{"compound": "Cu2C2N2TeS", "space_group": "Pm", "method": "evGW0@r²SCAN", "calculated band gap [eV]": 2.83}
{"compound": "lead hexafluorozirconate (PbZrF6)", "system": "slab cut parallel to the (110) plane, thickness ≈ 9 Å, H substituted for the outermost F", "method": "DFT-PBEsol", "height between the outermost atoms [Å]": 9.042, "distance from a replaced site to the nearest atom of the rest of the film [Å]": 1.899}
{"compound": "PtAu4Ag", "space_group": "Cmmm", "system": "neutral silver vacancy (V_Ag), 36 atoms per supercell, pure elements as reference", "method": "hybrid DFT (HSE06)", "remark": "doubtful: it includes the strain energy of another functional's geometry", "formation energy [eV]": 1.06}
{"compound": "AuCuGa2O4", "space_group": "P-6m2", "method": "DFT (r2SCAN)", "formation energy [eV/atom]": -1.42}
{"compound": "YCoNi3Sn6", "space_group": "Cm", "method": "MACE-MPA-0 (machine-learned potential)", "formation energy [eV/atom]": -0.29}
{"compound": "Sc2FePt", "space_group": "Fm-3m", "system": "neutral scandium vacancy (V_Sc), simulation box of 32 atoms", "method": "v2-sregTM", "density of states within about 0.4 eV of the Fermi level [states/eV per atom]": 0.552}
{"compound": "Ge2SeTe", "space_group": "R3m", "system": "As substituting for Te, 1 in 7", "method": "hybrid DFT (HSE06)", "calculated widest gap near the Fermi level [eV]": 0.532, "calculated gap between filled and empty levels [eV]": 0.000}
{"compound": "zinc silicate-V", "system": "gallium-on-silicon substitution (Ga_Si), site fraction 1/4", "method": "DFT (r2SCAN)", "substitution energy [eV]": 4.35}